Calculated properties

1. Zr2TiPt2Ni (#11): PBEsol (remark: doubtful: the cell and its end members may not have kept one structure) mixing enthalpy with respect to P21/m Ti3Pt2Ni and P21/m Zr3Pt2Ni 20.91 meV atom⁻¹